{"compound": "Y11Au4Al9", "space_group": "Cmmm", "method": "r²SCAN", "field gradient Vzz (Au) [×10²¹ V/m²]": 23.4, "field gradient's asymmetry (Au)": 0.40, "quadrupole coupling size (Au) [MHz]": 309, "highest NQR line (Au) [MHz]": 159}